Computed values

Within r²SCAN + Boltzmann transport with electron-phonon scattering, Hf2Zn (I4/mmm) (remark: this method missed its lab check on Hall coefficients for a constant mean free path) is found to have an ordinary RH (B ∥ a, B → 0, 295 K) of -3.30 ×10⁻¹⁰ m³/C, an ordinary Hall coefficient R0 in the low-field limit (T = 295 K, H ∥ c, negative for electrons) of -2.44 ×10⁻¹⁰ m³/C, an ordinary Hall coefficient R0 in the weak-field limit at 295 K, averaged over directions (negative for electron-like carriers) of -3.01 ×10⁻¹⁰ m³/C and a lattice-scattering-limited Hall mobility at 295 K based on averages over directions of 9.5 cm2/V·s.
Within B2GP-PLYP-D3(BJ)//ωB97X-D3(BJ), the gas-phase dissociative ionization e⁻ + Si2H4 → Si2H3 + H⁺ + 2 e⁻ (parent molecule: disilene) (remark: not checked against measurements) is found to have a thermodynamic energy threshold E_thr at 0 K of 16.89 eV.
Within PBEsol on HSE06 geometries, a F interstitial neighboring a F interstitial in 4H-SiC (4H polytype, charge -1, spin 1/2, about Cs symmetry, nucleus: Si with 4 C at 1.85 to 1.89 Å, 4.36 Å from the atom with the most spin, mean of 2 alike) (remark: this charge is never the stable one; the isotropic part lacks core polarization) is found to have a ²⁹Si isotropic hf coupling (Axx + Ayy + Azz)/3 of -18.3 MHz and a silicon-29 dipolar hyperfine coupling constant (A∥ − A_iso)/2 of -2.32 MHz.
ZrO2, tetragonal, S.G. P42/nmc, cation sites 6.25% Ga and 6.25% V (unstressed, disorder represented by a single Zr28Ga2V2O64 quasirandom cell) was studied in r²SCAN+rVV10 (remark: the tetragonal cell is distorted, and is tetragonal only on average), where its volume per cation equals 33.65 Å³.
Within ωB97M-V//ωB97X-D3(BJ), gas-phase negative ion formation via e⁻ + RhI2 → RhI + I⁻ (remark: not checked against measurements; a ground state's spin is unsure) is found to have a thermodynamic energy threshold E_thr at 0 K of -1.18 eV.
Within r²SCAN+rVV10, the etch step (*N)2SiF2 + CF4(g) → (*N)SiF3 + *N(CF3) (CF4 breaking the Si-N back bond; once the site has reacted with 1 HF) on a-Si3N4 (4.3 F nm⁻², 4.3 NH nm⁻²) (Si center, neighbors before reaction F (1.58 Å), F (1.58 Å), N (1.72 Å) and N (1.74 Å), scission of the 1.72 Å bond, 1.16 nm² cell) (remark: not checked against measurements; its edge-sharing tetrahedra may be unusually reactive; one patch of a glass that a learned potential made; one site of one small amorphous model; the surface is metastable, as it has a lower form) is found to have an energy of the product state with respect to the non-interacting reactants of -0.95 eV.
The reaction Si-N + HF → Si-F + H-N of one molecule with one Si-N bond in amorphous Si46N32C26H28 (SiCN:H, [H] = 21 at.%) (N bound to 3 Si is displaced from Si with 3 N and 1 C ligands, at a single representative 1.79 Å bond forming Si–N–Si angles of 116° and 120°) was studied in r²SCAN+rVV10 (remark: not checked against measurements; the glass is a bond-switching model; this glass's gap and easiest reactions may be those of defects), where its pre-reaction complex (PRC) formation energy from the free gas molecule and the empty glass host equals -0.75 eV.
[MoO2(H3SiO4)2(H2O)2] dissolved in water (distorted octahedral, singlet, ligand bound by 2 O, protonated at O ×6; ligand, in any protonation state: silicate) was studied in B3LYP-D4/C-PCM with no outer waters, where its max. harmonic vib. freq. equals 3812 1/cm.
Within r²SCAN with semicore states, an O atom (bonded to 2 Ga and 1 Zn at 1.79 to 2.08 Å) in a-GaZnO (Ga:Zn = 2:1) (no defects, quench #1) (remark: such values missed their lab check; a learned potential made the glass; the sign means little, as η is near 1) is found to have an oxygen-17 quadrupolar coupling C_Q of -3.87 MHz.
the C6H6 adsorbate on Ru(0001) was studied in rev-vdW-DF2 (remark: this method missed its lab check on binding energies), where its adsorption free energy in the harmonic approximation at 200 °C and 10 Pa equals -1.27 eV, its adsorption free energy in the harmonic approximation at 300 °C and 10 Pa equals -1.02 eV and its adsorption free energy in the harmonic approximation at 400 °C and 10 Pa equals -0.78 eV.
InAs:Ge (F-43m, N_Ge = 2.8×10²⁰ cm⁻³, 1.56% of In sites) (periodically repeated neutral impurity, at the pure host's r2SCAN+rVV10 lattice constants, SOC not included) was studied in TASK on r²SCAN geometries (remark: the same calculation in HSE06 missed its lab check; the sampled k-points may miss some valleys), where its increase in the optical gap ΔEg,opt (undoped host, equal electron density in jellium) equals 1.221 eV, its electron optical mass in the jellium-doped pure host at equal carrier density equals 0.255 m_e and its bare free-carrier plasmon energy of the impurity-free host with the same number of added electrons in jellium equals 1.23 eV.
The reaction O-H* + SiMe3(NMe2) → O-SiMe3* + HNMe2 (first ligand exchange) on Si(111), with one OH on each top Si atom (in-plane supercell area 1.15 nm²) was studied in r²SCAN+rVV10, where its zero-point energy correction to the activation energy from the adsorbed state equals 0.05 eV, its zero-point energy correction to the transition-state energy relative to the separated reactants equals 0.04 eV, its ΔZPE_ads before reaction equals 0.00 eV and its ZPE correction to the reaction energy, separated reactants → separated products equals 0.06 eV.